We ran HSE12 on a (112̄0) slab of BaSrZnAl [#160] (8.9-Å-thick slab) and found that its N(E) within ~0.2 eV of EF is 0.772 states/eV per atom.

We ran HSEsol on Ba3SrAu4 [Im-3m] and found that its N(E) within ~0.4 eV of EF is 0.664 states/eV per atom.

When the (001) surface of AgTeF6 [Fm-3m] (8.6 Å film) is calculated with r2SCAN meta-GGA, the surface energy γ is 0.2 J m⁻².

We ran SOGGA on a (112̄0) slab of MgNi₄P₂ [#166] (9.4-Å-thick slab) (remark: doubtful: it includes the strain energy of another functional's geometry) and found that its surface energy γ is 1.7 J m⁻².

When a neutral Y vacancy in Y₂GaSi₂ [#127] (30-atom supercell) is calculated with DFT-LDA, the N(E) within ~0.4 eV of EF is 0.403 states/eV per atom.

When Li₂Mg₂BiAs [#115] is calculated with HSE06 hybrid DFT, the Voigt–Reuss–Hill shear modulus is 30.98 GPa, the Young's modulus (Voigt–Reuss–Hill average) is 74.65 GPa, the Poisson's ratio from the Hill-averaged bulk and shear moduli is 0.205, the polycrystalline P-wave velocity is 4.421 km s⁻¹, the transverse sound velocity vt of the polycrystalline aggregate is 2.693 km s⁻¹ and the θD^el is 314.0 K.

When a (110) slab of KNa₂P (slab thickness of about 8 Å, indexed in the ordered cell, Na atoms nearest the surface replaced with Li) is calculated with PBEsol+D3(BJ), the valence band maximum below the vacuum level is 3.2 eV.

When a (001) slab of α-cristobalite BeF₂ (6.6-Å-thick slab) is calculated with DFT (PBEsol), the valence band maximum below the vacuum level is 9.4 eV.